DFT results

WVO4 in I-4m2, started as Imm2 | PBE | heat of formation -2.08 eV atom⁻¹
MgZnGaAl3O8 in R3m | PBEsol | heat of formation -2.70 eV atom⁻¹
C14 TiFe2 | PET-OMat-S (machine-learned potential) | heat of formation -0.29 eV atom⁻¹ [experiment: formation enthalpy = -87.446 kJ/mol (298 K)]
PtGeSeTe in P4/mmm | PET-OMAD-S (machine-learned potential) | heat of formation -0.14 eV atom⁻¹
Sr2YTaF12 in C222 | BLYP (remark: doubtful: it includes the strain energy of another functional's geometry) | heat of formation -3.85 eV atom⁻¹
Co3Cu3Sn2 in R-3m | PBEsol | heat of formation 0.09 eV atom⁻¹
InAl2As3 in C222 | MACE-MPA-0+D3(BJ) (machine-learned potential) | heat of formation -0.33 eV atom⁻¹
CuPb3O4 in Fmm2 | rev-vdW-DF2 | heat of formation -1.06 eV atom⁻¹